Simulation summary

formula  theory  electron effective mass m* [m_e]  measured
anatase titania  r2SCAN meta-GGA  0.62  electron mass 1 m_e (anatase, smallest effective mass, slightly oxygen-deficient)